Simulation summary

crystal	case	theory	shortest Mg–Ge separation, defect charge 0 [Å]	Mg dopant offset from the lattice site at q = 0 [Å]	shortest Mg–Ge separation, defect charge -1 [Å]	Mg dopant offset from the lattice site at q = -1 [Å]	shortest Mg–Ge separation, defect charge -2 [Å]	Mg dopant offset from the lattice site at q = -2 [Å]
diamond-cubic Ge	Mg substitutional	HSE	2.49	0.22	2.49	0.16	2.46	0.08